interstitial C at the asymmetric 33.6° grain boundary (-2 -13 5)/(-3 -3 2) (Σ33) in bcc Mo (site ranked 16 of 76 from the most stable by a learned potential, 0.72 solute atoms per nm²) was studied in r2SCAN (remark: not checked against measurements), where its segregation energy from its most stable site in bulk Mo (negative if bound) equals -1.75 eV.